r²SCAN run on CsPbInCl6 (space group P312), Au_Pb center, 1 in 6 finished: total spin moment per cell = 1 Bohr magnetons, largest atomic spin magnetic moment = 0.457 Bohr magnetons
r²SCAN run on alpha-NiMoO4, In_Ni center (site 2 of 2), 1 in 4 finished: total spin moment per cell = 5 Bohr magnetons, largest atomic spin magnetic moment = 1.671 Bohr magnetons
LDA run on galena (PbS) (space group Fm-3m), Ta_Pb center, 1 in 16 (remark: doubtful: the moment doesn't fit the electron count, so bands are partly filled on this k-mesh) finished: total spin moment per cell = 0.633 Bohr magnetons, largest atomic spin magnetic moment = 0.317 Bohr magnetons
HSE06 run on L12 MnNi3 (space group Pm-3m), Ga substituting for Ni, 1 in 24 (remark: doubtful) finished: total spin moment per cell = 46.75 Bohr magnetons
SCAN+rVV10 run on FrLiPo (space group P4/nmm), Pt_Li center, 1 in 8 finished: total spin moment per cell = 1 Bohr magnetons, largest atomic spin magnetic moment = 0.433 Bohr magnetons
LC-ωPBE run on Ti3SiO8 (space group P2/m), Vac_Ti^0 center (site 1 of 2), 48-atom cell finished: total spin moment per cell = 4 Bohr magnetons, largest atomic spin magnetic moment = 0.799 Bohr magnetons
r2SCAN+rVV10 run on ScMnF5 (space group C2/c), In_Mn center, 1 in 4 finished: total spin moment per cell = 16 Bohr magnetons, largest atomic spin magnetic moment = 4.360 Bohr magnetons
r2SCAN+rVV10 run on CoPd2Ni9 (space group P4/mmm), Vac_Ni^0 center (site 2 of 4), 48-atom cell (remark: doubtful) finished: total spin moment per cell = 38.11 Bohr magnetons
MS-B86bl run on TaVO5 (space group Pnma), Pd_V center, 1 in 4 (remark: doubtful: the moment doesn't fit the electron count, so bands are partly filled on this k-mesh) finished: total spin moment per cell = 1.502 Bohr magnetons, largest atomic spin magnetic moment = 0.524 Bohr magnetons
r²SCAN run on Ca2Nb2O7 (space group Fd-3m), Te substituting for Nb, 1 in 8 finished: total spin moment per cell = 1 Bohr magnetons, largest atomic spin magnetic moment = 0.160 Bohr magnetons
r²SCAN run on Ruddlesden-Popper Sr2TiO4 (space group I4/mmm), Na substituting for Sr, 1 in 10 finished: total spin moment per cell = 1 Bohr magnetons, largest atomic spin magnetic moment = 0.118 Bohr magnetons
r²SCAN run on Ga7AlAs8 (space group Fmm2), Ti_Ga center (site 1 of 3), 1 in 21 finished: total spin moment per cell = 1 Bohr magnetons, largest atomic spin magnetic moment = 0.827 Bohr magnetons
PBEsol0 run on SrCaTi2N4 (space group P4mm), Sr_i^0 center, 32-atom cell (remark: doubtful) finished: total spin moment per cell = 0.500 Bohr magnetons, largest atomic spin magnetic moment = 0.069 Bohr magnetons
HSEsol run on α-Sr2VO4 (space group I4/mmm), K_Sr center, 1 in 10 finished: total spin moment per cell = 4 Bohr magnetons, largest atomic spin magnetic moment = 0.811 Bohr magnetons
r2SCAN+rVV10 run on Bi2FeAlO6 (space group R-3), Fe_Bi^0 center, 40-atom cell (remark: not the ground state) finished: total spin moment per cell = 25 Bohr magnetons, largest atomic spin magnetic moment = 4.041 Bohr magnetons
PBEsol run on Sc6IrCo5 (space group C2/m), Pt substituting for Co (site 1 of 3), 1 in 15 (remark: doubtful) finished: total spin moment per cell = 2.099 Bohr magnetons
revTPSS run on RuSn (space group Pm-3m), Vac_Sn^0 center, 32-atom cell finished: total spin moment per cell = 0.001 Bohr magnetons, largest atomic spin magnetic moment = 0.000 Bohr magnetons
TASK run on Al2MnWO8 (space group Cmmm), Mg_Al center, 1 in 4 finished: total spin moment per cell = 4.998 Bohr magnetons, largest atomic spin magnetic moment = 3.029 Bohr magnetons
PBEsol run on CsB3H8 (space group Cmcm), Vac_H^0 center (site 1 of 3), 72-atom cell finished: total spin moment per cell = 1 Bohr magnetons, largest atomic spin magnetic moment = 0.060 Bohr magnetons
r²SCAN run on SrV3O7 (space group Pmmn), Fe_V center (10-fold site), 16.7% Fe finished: total spin moment per cell = 9 Bohr magnetons, largest atomic spin magnetic moment = 3.590 Bohr magnetons
r²SCAN run on CsH (space group P-6m2), neutral Cs vacancy, 36-atom cell (remark: doubtful: the moment doesn't fit the electron count, so bands are partly filled on this k-mesh) finished: total spin moment per cell = 0.749 Bohr magnetons, largest atomic spin magnetic moment = 0.025 Bohr magnetons
DD-RSH-CAM run on Li4Ca3Si2N6 (space group C2/m), Vac_Li^0 center, 30-atom cell (remark: doubtful) finished: total spin moment per cell = 0.000 Bohr magnetons, largest atomic spin magnetic moment = 0.001 Bohr magnetons
r2SCAN+rVV10 run on Cs2Li2TiO4 (space group P-1), As_O center (site 2 of 4), 1 in 16 finished: total spin moment per cell = 1 Bohr magnetons, largest atomic spin magnetic moment = 0.446 Bohr magnetons
BEEF-vdW run on Mg4Cd4S2AsTe5 (space group C2), far pair (remark: doubtful: the moment doesn't fit the electron count, so bands are partly filled on this k-mesh) finished: total spin moment per cell = 1.893 Bohr magnetons, largest atomic spin magnetic moment = 0.275 Bohr magnetons